We ran MACE-MPA-0 (machine-learned potential) on CoNi4Si10 (C2/m) and found that its formation energy per atom is -0.4 eV per atom.
We ran DFT-r2SCAN on a (010) slab of TiW7 (No. 65) (slab thickness = 6.7 Å) and found that its γ_surf is 3.4 J m⁻².
We ran PET-OMAD-S (machine-learned potential) on Si3GeSn2 (Imm2) and found that its formation energy per atom is 0.1 eV per atom.
When BaSrNiWO6 (No. 216) is calculated with DFT-PBEsol, the ρ_calc is 7.504 g/cc, the average nearest-neighbor distance is 2.113 angstrom, the lattice constant a is 7.930 angstrom, the mean interatomic distance between barium and its 12 nearest neighbouring atoms is 2.804 angstrom and the mean interatomic distance between strontium and its 12 nearest neighbouring atoms is 2.804 angstrom.
We ran PBE+D3(BJ) on a freestanding sheet of SnPtS4 (No. 10) (1-layer slab) and found that its cleavage energy E_cl is 0.4 J m⁻².
When BiSb3Se2S4 (Pm) is calculated with MACE-MPA-0 (machine-learned potential) (remark: doubtful: it includes the strain energy of another functional's geometry), the formation energy per atom is -0.3 eV per atom.
When a (100) slab of ordered In0.4Al0.6P (No. 44) (slab thickness = 8.0 Å) is calculated with DFT-PBEsol, the average nearest-neighbor distance is 2.376 angstrom, the film thickness (nucleus to nucleus) is 6.617 angstrom and the minimum nearest-neighbour distance is 2.324 angstrom.
When a neutral P vacancy (site 2 of 3) in Nb6AsP5 (C2) (36-atom cell) is calculated with DFT-r2SCAN, the calculated gap between the highest occupied and lowest unoccupied levels is 0.000 eV.
We ran DFT-PBEsol on Y2Sc2Si2O9F (P1) (middle pair) and found that its total magnetic moment per cell is 1.944 μ_B and its highest spin moment of any atom is 0.350 μ_B.
We ran PBEsol+D3(BJ) on Se substituting for P in Al2PAs (P3m1) (under +1.2% of biaxial strain in the (0001) plane, 1 in 9) (remark: doubtful: it includes the strain energy of another functional's geometry) and found that its substitutional energy is 0.4 eV.
We ran DFT-PBEsol on the neutral point defect V_O (next to 2 Ge, 2 O and 1 Ti) in ordered GeZr0.5Ti0.5O4 (No. 21) (36 atoms/cell) and found that its average outward relaxation of the first-neighbor shell around the defect is 0.054 angstrom and its largest atomic shift in the host crystal is 0.479 angstrom.
We ran DFT-r2SCAN on Ni3PtSi4 (No. 6) and found that its mean density of states in a window of roughly ±0.4 eV centred on E_F is 0.275 states/eV per atom.
We ran DFT-PBE on a neutral Ge vacancy (site 3 of 7) in SnGe7 (P3m1) (32-atom cell) and found that its calculated gap between the highest occupied and lowest unoccupied levels is 0.000 eV.
When ordered ZnS0.75Se0.25 (No. 6) is calculated with DFT-PBE, the calculated widest band gap in the vicinity of the Fermi level is 1.675 eV and the calculated gap between the highest occupied and lowest unoccupied levels is 1.675 eV.
When ordered Si2.5Ge0.5N4 (No. 6) is calculated with GFN1-xTB (tight binding), the calculated widest band gap in the vicinity of the Fermi level is 3.914 eV and the calculated gap between the highest occupied and lowest unoccupied levels is 3.914 eV.
We ran DFT-PBEsol on the neutral point defect Nb_Sr in Sr2RuNbO6 (No. 87) (vs. pure elements, 30 atoms/cell) and found that its formation enthalpy is 3.8 eV.